Calculated properties

Compound	Symmetry	Functional	Electron-phonon coupling constant λ	Electrons' mean free path at 300 K [nm]
B2 rhodium aluminide	Pm3̄m, no. 221	PBEsol	0.117	55.90
beta-brass (CuZn)	Pm3̄m, no. 221	PBEsol	0.317	16.60